DFT results

| Compound | Symmetry | System | Theory | Electronic DOS in a window of about ±0.2 eV centered on the Fermi energy [states/eV per atom] |
|---|---|---|---|---|
| tetragonal RhPt5 | No. 123 | (110) surface, thickness t = 5.8 Å | GGA-PBEsol | 1.785 |